Q: What does PBEsol give for TiSiC₂ (P6₃mc, no. 186)?
A: The volume per atom is 11.6 Å³/atom.

Q: What does PET-OMat-S (machine-learned potential) give for CoNiSi₄ (cobalt nickel silicide) (P4/mmm, no. 123) (+1% uniaxial strain along [001])?
A: The strain energy E_s is 0.362 meV atom⁻¹ and the σ (uniaxial, tension positive) is 0.881 GPa.

Task: estimate the r2SCAN result for intermetallic ZrVMo₂ (P2/m, no. 10).
Answer: density of states within about 0.2 eV of the Fermi energy 1.095 states/eV per atom and ⟨v_F⟩ 4.052 10⁵ m/s

Task: estimate the GW (G0W0@PBEsol) result for tetragonal PbTiO3 (P4mm).
Answer: calculated band gap 3.88 eV

Task: estimate the PBEsol result for Ag3Cu3Sn2 (Pmm2) (-1% biaxial strain in the (001) plane).
Answer: length of lattice vector a 4.486 angstrom, unit-cell edge length b 5.706 angstrom, c 5.016 angstrom, D_calc 9.720 g/cm³, mean nearest-neighbour (NN) spacing 2.733 angstrom and minimum distance from Cu to its nearest neighbors 2.683 angstrom

Q: What does PBEsol give for orthorhombic ZnSiN₂ (-1% uniaxial strain along [001])?
A: The volume per atom is 10.2 Å³/atom.

Task: estimate the PET-OMAD-S (machine-learned potential) result for intermetallic Li₅In₄ (P3̄m1, no. 164) (+2.4% uniaxial strain along [11-20], other dimensions held).
Answer: strain energy E_s 2.443 meV atom⁻¹ and σ (uniaxial, tension positive) 1.685 GPa

Experiment gives Nb2O5 (α, P2/m) a formation enthalpy of -1899.5 kJ/mol, or -2.8125 eV/atom (298 K).
Q: What does MACE-MPA-0+D3(BJ) (machine-learned potential) give for R-Nb2O5 (C2/m)?
A: The formation energy from the elements is -2.70 eV atom⁻¹.

Task: estimate the PBEsol result for a two-dimensional (2D) nanosheet of TlGaSSe (remark: doubtful).
Answer: E_vac − E_CBM 4.19 eV

Q: What does rev-vdW-DF2 give for CrTaS4 (P-6m2) (+1.5% biaxial strain in the (0001) plane)?
A: The calculated band gap is 0.00 eV.

Task: estimate the PBE result for Ge5Si3 (P3m1) (-0.5% uniaxial strain along [11-20]).
Answer: volume per atom 22.4 Å³/atom

In experiments on ZnS (phase not stated), the formation enthalpy is -205.98 kJ/mol (298.15 K).
Task: estimate the PBE result for ZnS (P63mc) (started as P63mc (form 1)) (remark: doubtful: the k-mesh, or the interpolation on it, may be too coarse).
Answer: formation energy from the elements -0.83 eV atom⁻¹